{"compound": "single Ir adatom at an A-type step on Ir(111) with 50% Ti in the edge row, at every other site", "method": "transition-state theory on RPBE with r²SCAN+rVV10's prefactor", "remark": "the same calculation in r2SCAN+rVV10 missed its lab check on barriers; the added element's arrangement is assumed; the prefactor is assumed, and may be tenfold off", "exchange-mediated step-descent rate per path, 25 °C [s⁻¹]": 4.1e+09, "exchange-mediated step-descent rate per path, 100 °C [s⁻¹]": 1.5e+10, "exchange-mediated step-descent rate per path, 250 °C [s⁻¹]": 6.4e+10}
{"compound": "AlN", "system": "selenium substituting for nitrogen, -1 charge state, 1 × 10²⁰ defects per cm³, excluding scattering by free carriers, isotropic average", "method": "r²SCAN + T-matrix and Boltzmann transport", "remark": "this method missed its lab check on dopants that give free carriers; the defect's scattering is probably a little low", "phonon thermal conductivity at 300 K with mean free paths limited to 20 nm by boundary scattering [W/(m K)]": 24.2, "phonon thermal conductivity at 300 K with mean free paths limited to 100 nm by boundary scattering [W/(m K)]": 43.7, "phonon thermal conductivity at 300 K with mean free paths limited to 1000 nm by boundary scattering [W/(m K)]": 67.6}
{"compound": "OH-covered m-HfO2(001) with 7.6 nm⁻² bridge-bonded OH, after one-for-one F-for-OH exchange of 7.6 OH nm⁻²", "system": "lateral cell area of 1.05 nm²", "method": "rev-vdW-DF2//r²SCAN+rVV10", "E_vac(modified) − E_vac(unmodified), each relative to the potential deep in the slab [eV]": 0.85}
{"compound": "cubic Y2O3", "system": "molybdenum at an interstitial site", "method": "DFT-r2SCAN", "remark": "the spin is unsure; a lower state may be missing", "unpaired-electron count n_unp at a net charge of +6": 0.0, "unpaired-electron count n_unp at a net charge of +5": 1, "unpaired-electron count n_unp at a net charge of +4": 2, "unpaired-electron count n_unp at a net charge of +3": 3, "unpaired-electron count n_unp at a net charge of +2": 2, "unpaired-electron count n_unp at a net charge of +1": 1}
{"compound": "InGaZnO4 (amorphous)", "system": "Zn atom (bonded to 5 O; 2.49 Å from the defect) at interstitial H (charge -1; as a hydroxyl; nearest metals Zn at 2.4 Å, Ga at 2.4 Å, Zn at 2.5 Å, In at 2.7 Å and In at 2.8 Å)", "method": "HSE06 on r²SCAN geometries", "remark": "such values missed their lab check; a learned potential made the glass; metals trap two of the electrons, and in HSE06 such forms are almost never as stable as charge +1", "⁶⁷Zn quadrupolar coupling constant C_Q [MHz]": -9.5}
{"compound": "clean (10-10) facet of GaN", "system": "ordered monolayer of the thiol C12H26S (R-SH → RS* + H*, R = dodecyl, H* on a surface anion), 1-molecule cell, 3.04 molecules/nm²", "method": "optB88-vdW on rev-vdW-DF2 geometries", "remark": "this kind of calculation missed its lab check; such changes were mostly too negative", "work function change upon coating (vacuum level shift, no band bending) [eV]": -0.12}
{"compound": "isolated neutral K–K diatomic system", "system": "lowest-lying state found, central collision (b = 0), energy in the centre-of-mass frame", "method": "scalar-relativistic r²SCAN", "remark": "not checked against measurements", "r_min at 1 eV [Å]": 2.471, "r_min at 3 eV [Å]": 2.092, "r_min at 10 eV [Å]": 1.709, "r_min at 30 eV [Å]": 1.365, "r_min at 100 eV [Å]": 0.989, "r_min at 300 eV [Å]": 0.728}
{"compound": "electron-attachment-induced dissociation of gaseous PdO into O⁻ and a neutral palladium atom", "method": "ωB97M-V//ωB97X-D3(BJ)", "remark": "not checked against measurements", "Eth (thermochemical, 0 K) [eV]": 0.68}
{"compound": "gas-phase reaction BF3 → BF2 + F", "method": "CCSD(T)//PBE0-D3(BJ)", "remark": "not checked against measurements", "ΔH_298K of reaction [kJ/mol]": 710.5}
{"compound": "SiH4 adsorbate on the CoSi(100) slab with mixed Co–Si termination and a pre-existing Cl adlayer of 8.5 atoms/nm²", "system": "simulation cell of 1.17 nm² in the surface plane", "method": "RPBE//rev-vdW-DF2", "remark": "the same calculation in rev-vdW-DF2 missed its lab check on clean surfaces; the surface itself rearranges", "binding energy to the surface (negative if bound) [eV]": 0.10}
{"compound": "calcium- and germanium-codoped wurtzite AlN, with 25% and 25% of cation sites occupied, respectively", "system": "fully relaxed, single Al24Ca12Ge12N48 SQS", "method": "DFT-r2SCAN", "remark": "the same calculation in r2SCAN+rVV10 missed its lab check", "optical dielectric constant normal to the c-axis": 4.92, "ε∞ (E ∥ c)": 5.01}
{"compound": "densified amorphous SiO2", "system": "reaction Si-O + H2O → Si-OH + H-O of one molecule with one Si-O bond, at one 1.63 Å bond picked as typical, with the attacked Si bonded to 4 O, and the leaving O to 2 Si at an angle of 131° to the bond", "method": "rev-vdW-DF2 on r²SCAN+rVV10 geometries", "remark": "not checked against measurements; the glass is a bond-switching model; other bonds change too", "energy of the unreacted molecule adjacent to the bond vs. the isolated molecule and guest-free glass [eV]": -0.04}
{"compound": "ZnS", "space_group": "P63mc", "system": "I2 stacking fault on (0001)", "method": "PBEsol on r²SCAN geometries", "electron potential-energy step across the fault, towards the cation face [eV]": -0.016}
{"compound": "polar o-Hf0.5Zr0.5O2 with 6.25% of the cations replaced by Sc and 1.56% of the O sites left vacant as compensation", "system": "film orientation (111), biaxial strain +3%, alloy model: one Hf15Zr15Sc2O63 SQS, domain state: single, tensor axes: 1 = long axis, 3 = P direction from the fluorite reference", "method": "DFT-r2SCAN", "remark": "not checked against measurements", "d33,f along the film normal [pm/V]": 3.12}
{"compound": "Si", "system": "titanium at an interstitial site, charge +2, spin 1, about C3v symmetry, nucleus: Si with 4 Si at 2.34 to 2.42 Å and 1 Ti at 2.51 Å, 2.51 Å from the atom with the most spin", "method": "DFT-HSE06", "site spin magnetisation (Voronoi-cell integration) [electrons]": 0.058, "local s-channel spin population (PAW-sphere projection) [electrons]": -0.001, "site-projected net spin of p character (PAW sphere) [electrons]": 0.008, "d contribution to the site's PAW-sphere spin magnetisation [electrons]": 0.004}
{"compound": "GaSb", "space_group": "F-43m", "system": "Ti substituting for Ga at an intrinsic stacking fault (ISF) on (111), in the q = +1 charge state", "method": "DFT-r2SCAN", "remark": "not checked against measurements", "dopant segregation energy at the site closest to the fault plane, taken from the side of the polar fault with the lower dopant energy, negative values meaning segregation is favored [eV]": -0.114}
{"compound": "fluorinated monoclinic ZrO2(-111), with 18.0 F per nm²", "system": "reaction Zr* + 4 F* + 2 C2H6(g) → Zr vacancy + ZrF2(C2H5)2(g) + 2 HF(g) at a top Zr atom (originally bonded to already come out onto the surface, 6.4 Å from its site, and has 6 F), in a rebuilt form of the surface, 1.33 nm² cell", "method": "HSE06-D3(BJ)//r²SCAN+rVV10", "remark": "r2SCAN+rVV10 missed its lab check on which materials etch; the surface has many rebuilt forms, and lower ones may exist; the surface is metastable, as it has a lower form", "net reaction energy per atom removed [eV]": 7.25}
{"compound": "reaction Mo(CH2CHCH2)Cp(CO)* → Mo(CH2CHCH2)(CO)* + (Cp)* on Mo(321)", "method": "optB88-vdW//rev-vdW-DF2", "remark": "the same calculation in rev-vdW-DF2 missed its lab check; the saddle is mainly another motion than the bond's breaking", "Ea from the adsorbed reactant [eV]": 0.18}
{"compound": "Ta(110)/wz-Al0.67Sc0.33N(0001)/Ta(110) heterostructure under short-circuit conditions", "system": "8 cation planes thick, ordered alloy with zigzag chains of the rarer cation, bcc Ta strained to fit the film, single domain", "method": "PBEsol with a finer k-mesh on r²SCAN+rVV10 geometries", "remark": "the same calculation in HSE06 missed its lab check; the electrode is strained by up to 5.2%; an interface reacted", "electron injection barrier at the electrode from which the polarization points away [eV]": 0.67, "Schottky barrier for electrons ΦBn (P toward the contact) [eV]": 0.74, "depth of the valence-band maximum below the electrode Fermi level (P away from the interface) [eV]": 2.15, "depth of the valence-band maximum below the electrode Fermi level (P toward the interface) [eV]": 2.08}
{"compound": "gas-phase dissociation SnF4(SMe2) → SnF4 + Me2S", "method": "ωB97M-V//ωB97X-D3(BJ)", "remark": "not checked against measurements", "bond dissociation energy D_0 [eV]": 0.99}
{"compound": "gas-phase ion-pair formation e⁻ + Ru(MeCp)(dmpd) → Ru(dmpd)⁺ + MeCp⁻ + e⁻", "system": "dmpd: 2,4-dimethylpentadienyl", "method": "B2GP-PLYP-D3(BJ)//ωB97X-D3(BJ)", "remark": "not checked against measurements", "Eth (thermochemical, 0 K) [eV]": 9.54}
{"compound": "electron-impact ion-pair formation from gas-phase AlF(NH2)2 giving Al(NH2)2⁺ and F⁻", "method": "PBE0-D3(BJ)//ωB97X-D3(BJ)", "remark": "not checked against measurements", "Eth (thermochemical, 0 K) [eV]": 10.10}
{"compound": "CH3CHCH2_ad → CH3CCH2_ad + H_ad on δ-Ni2Si (100) (Ni-terminated, axes b < a < c)", "method": "RPBE//rev-vdW-DF2", "Ea from the adsorbed reactant [eV]": 1.21, "Ea,app (from the gas-phase reactant) [eV]": 0.59}
{"compound": "gas-phase reaction Ti(C5Me5)(OtBu)3 → Ti(C5Me5)(OtBu)2 + OtBu", "method": "r²SCAN-D4//PBE0-D3(BJ)", "remark": "not checked against measurements", "bond dissociation enthalpy, ΔH_298 [kJ/mol]": 363.8}